Calculated properties

[r²SCAN] CoGeMg (#129): Mg c-axis RMS displacement at 298 K = 0.087 Å, Mg RMS displacement ⊥ c at 298 K = 0.091 Å, Co c-axis RMS displacement at 298 K = 0.078 Å, Co RMS displacement ⊥ c at 298 K = 0.069 Å, Ge c-axis RMS displacement at 298 K = 0.082 Å, Ge RMS displacement ⊥ c at 298 K = 0.071 Å
[r2SCAN+U] LuO3V (#62): rms vibrational amplitude of Lu in the a direction at 298 K = 0.058 Å, rms displacement of Lu along the b axis at 298 K = 0.071 Å, Lu c-axis RMS displacement at 298 K = 0.066 Å, rms vibrational amplitude of V in the a direction at 298 K = 0.055 Å, rms displacement of V along the b axis at 298 K = 0.056 Å, V c-axis RMS displacement at 298 K = 0.058 Å
[r²SCAN] CuMg2 (#70): rms vibrational amplitude of Mg in the a direction at 298 K = 0.109 Å, rms displacement of Mg along the b axis at 298 K = 0.103 Å, Mg c-axis RMS displacement at 298 K = 0.109 Å, rms vibrational amplitude of Cu in the a direction at 298 K = 0.097 Å, rms displacement of Cu along the b axis at 298 K = 0.098 Å, Cu c-axis RMS displacement at 298 K = 0.098 Å
[r²SCAN] baddeleyite-type niobium oxynitride (#14): rms vibrational amplitude of Nb in the a direction at 298 K = 0.050 Å, rms displacement of Nb along the b axis at 298 K = 0.049 Å, Nb c-axis RMS displacement at 298 K = 0.049 Å, rms vibrational amplitude of O in the a direction at 298 K = 0.065 Å, rms displacement of O along the b axis at 298 K = 0.074 Å, O c-axis RMS displacement at 298 K = 0.073 Å
[r²SCAN] hexalithium uranate (Li6UO6) (#166): Li c-axis RMS displacement at 298 K = 0.098 Å, Li RMS displacement ⊥ c at 298 K = 0.118 Å, U c-axis RMS displacement at 298 K = 0.064 Å, U RMS displacement ⊥ c at 298 K = 0.064 Å, O c-axis RMS displacement at 298 K = 0.085 Å, O RMS displacement ⊥ c at 298 K = 0.091 Å
[r²SCAN] ordered Cd0.2Zn0.8Se (#160): Cd c-axis RMS displacement at 298 K = 0.131 Å, Cd RMS displacement ⊥ c at 298 K = 0.143 Å, Zn c-axis RMS displacement at 298 K = 0.116 Å, Zn RMS displacement ⊥ c at 298 K = 0.117 Å, Se c-axis RMS displacement at 298 K = 0.102 Å, Se RMS displacement ⊥ c at 298 K = 0.105 Å
[r2SCAN+rVV10] BaCaSb2Zn (#36): rms vibrational amplitude of Zn in the a direction at 298 K = 0.105 Å, rms displacement of Zn along the b axis at 298 K = 0.116 Å, Zn c-axis RMS displacement at 298 K = 0.131 Å, rms vibrational amplitude of Sb in the a direction at 298 K = 0.090 Å, rms displacement of Sb along the b axis at 298 K = 0.096 Å, Sb c-axis RMS displacement at 298 K = 0.108 Å
[r2SCAN+rVV10] ordered FeSe0.5S0.5 (#99): Fe c-axis RMS displacement at 298 K = 0.130 Å, Fe RMS displacement ⊥ c at 298 K = 0.099 Å, Se c-axis RMS displacement at 298 K = 0.108 Å, Se RMS displacement ⊥ c at 298 K = 0.113 Å, S c-axis RMS displacement at 298 K = 0.109 Å, S RMS displacement ⊥ c at 298 K = 0.111 Å
[r²SCAN] B9MgN (#166): Mg c-axis RMS displacement at 298 K = 0.076 Å, Mg RMS displacement ⊥ c at 298 K = 0.116 Å, B c-axis RMS displacement at 298 K = 0.058 Å, B RMS displacement ⊥ c at 298 K = 0.057 Å, N c-axis RMS displacement at 298 K = 0.063 Å, N RMS displacement ⊥ c at 298 K = 0.048 Å
[r²SCAN] AsCaP (#6): rms vibrational amplitude of P in the a direction at 298 K = 0.100 Å, rms displacement of P along the b axis at 298 K = 0.086 Å, P c-axis RMS displacement at 298 K = 0.109 Å
[r2SCAN+U+rVV10] CdCl2-type cobalt(II) chloride: Co c-axis RMS displacement at 298 K = 0.145 Å, Co RMS displacement ⊥ c at 298 K = 0.099 Å, Cl c-axis RMS displacement at 298 K = 0.124 Å, Cl RMS displacement ⊥ c at 298 K = 0.109 Å
[r2SCAN+U] lithium nickel fluorosulfate (LiNi(SO4)F) (#2): rms vibrational amplitude of S in the a direction at 298 K = 0.071 Å, rms displacement of S along the b axis at 298 K = 0.078 Å, S c-axis RMS displacement at 298 K = 0.095 Å, rms vibrational amplitude of O in the a direction at 298 K = 0.095 Å, rms displacement of O along the b axis at 298 K = 0.106 Å, O c-axis RMS displacement at 298 K = 0.119 Å